First-principles data

substitutional aluminum on the silicon site in the vicinity of the polar-face 4H-SiC/SiO$_{2}$ interface (in 4H-SiC, 1.4 Å from C-face SiO$_{2}$/4H-SiC(000-1) interface 2, site coordinated by 4 C) was studied in HISS (remark: one site in one model; one charge is only metastable; includes a wider rearrangement of the stack; the same calculation in HSE06 missed its lab check), where its E(+1/0) − E$_{V}$ in terms of the 4H-SiC valence band edge equals -0.68 eV. a C dangling bond with three Si neighbors and an added Cl atom near the 4H-SiC(0001)/Al$_{2}$O$_{3}$ interface (4H-SiC(000-1) C-face/Al$_{2}$O$_{3}$, interface no. 2, 1.0 Å on the semiconductor side) was studied in DFT-HSE06 (remark: one site in one model; a metastable level; a lower structure may be missing; includes a wider rearrangement of the stack; the carrier is trapped on other atoms nearby; this method missed its lab check), where its E(0/-1) − E$_{V}$ in terms of the 4H-SiC valence band edge equals 1.58 eV.